First-principles data

formula	space group	system	functional	remark	m<sub>h</sub>* (harmonic average over directions) [m₀]
ideal β-cristobalite GeO<sub>2</sub>	-	-	GLLB-SC	doubtful	1.482
HfGeSi<sub>2</sub>O<sub>8</sub>	No. 35	-	r2SCAN	-	1.691
ordered AlP<sub>0.5</sub>As<sub>0.5</sub>	No. 160	-	PBE+D3(BJ)	-	0.286
Ge<sub>2</sub>SiN<sub>4</sub>	No. 9	+1.12% shear strain between [010] and [001]	r2SCAN	doubtful	1.300
HfGa<sub>2</sub>CdO<sub>6</sub>	No. 164	-	PBE+D3(BJ)	doubtful	2.104
Zr<sub>3</sub>Ge<sub>3</sub>N<sub>8</sub>	No. 146	-	PBEsol	doubtful	2.486
BaSrZr2O6	Imm2	at 8 GPa	r2SCAN	doubtful	2.490
HgNa<sub>2</sub>SiO<sub>4</sub>	No. 20	-	r2SCAN	doubtful: two programs disagree under PBEsol	3.130